Simulation summary

Measurements on SiC (α, P63mc) find a band gap of 2.9 eV (indirect, approximate). silicon carbide in P3m1 was studied in DFT-PBE, where its calculated widest gap in the density of states around EF equals 0.619 eV and its calculated energy separation between the highest filled and lowest empty states equals 0.619 eV.